Si, (Al(Si)–Vac(Si)) defect complex, most favourable atomic arrangement for each defect charge by DFT-HSE06 (remark: the spin is unsure) => (0/-1) transition level above the valence band maximum under -2% biaxial (001) in-plane strain, for the lowest-energy orientation 0.376 eV, Fermi level above E_V at which the stable charge state changes between 0 and -1, for the lowest-energy defect orientation at +1% strain under uniaxial stress along [110] 0.391 eV
MgO, (Al(Mg)–Li(Mg)) defect complex, most favourable atomic arrangement for each defect charge by DFT-HSE06 (remark: the supercell may bias an open shell's anisotropy; a charge isn't stable at this strain; not checked against measurements) => (+1/0) transition level above the valence band maximum under -2% biaxial (001) in-plane strain, for the lowest-energy orientation -0.021 eV